r2SCAN run on orthorhombic BaMg₂Te₃ (barium magnesium telluride) (Immm) finished: formation energy = -1.33 eV/atom
r2SCAN run on orthorhombic BaPdAl₂O₅ (barium palladium aluminum oxide) (Ama2) finished: formation energy = -2.63 eV/atom
r²SCAN+rVV10 run on monoclinic MoGeBi (P2/c) finished: formation energy = -0.04 eV/atom
r2SCAN run on CaNb2S6 (P-62m) finished: formation energy = -1.17 eV/atom
r²SCAN+rVV10 run on CdI2-type silicon disulfide (P3̄m1), nonmagnetic calculation finished: formation energy = -0.66 eV/atom; vs experiment: SiS2 (Ibam): formation enthalpy = -250.6 kJ/mol (298 K)
r2SCAN run on monoclinic Ca₂Sc₂O₅ (calcium scandium oxide) (C2/m) finished: formation energy = -3.54 eV/atom
r2SCAN run on WCuSi (Cmcm) finished: formation energy = -0.05 eV/atom
r2SCAN run on orthorhombic Ti₅Si₂O (Pbam) finished: formation energy = -1.16 eV/atom
r²SCAN+rVV10 run on tetragonal Ni₂ZrS₄ (nickel zirconium sulfide) (I4₁/a) finished: formation energy = -1.02 eV/atom
r2SCAN run on beta-diniobium carbide (P3̄1m) finished: formation energy = -0.57 eV/atom; vs experiment: Nb2C (β): formation enthalpy = -195 kJ/mol (298.15 K)
r2SCAN run on tetragonal strontium lanthanum aluminate (I4mm), nonmagnetic calculation finished: formation energy = -3.44 eV/atom
r2SCAN run on VCuSi2 (P4/nmm) finished: formation energy = -0.32 eV/atom